[DD-PBE0 on HSE06 geometries] monoclinic hafnium oxide (P2₁/c, #14), Sr incorporated on the Hf sublattice neighboring a Cu interstitial (Sr_Hf–Cuᵢ), charge +2, spin 1/2, about C1 symmetry, nucleus: Hf with 7 O at 2.02 to 2.29 Å, 3.93 Å from the atom with the most spin (remark: the isotropic part lacks core polarization): ¹⁷⁷Hf isotropic hyperfine parameter a_iso = 6.79 MHz, ¹⁷⁷Hf anisotropic hyperfine parameter b (A∥ = a + 2b) = 3.11 MHz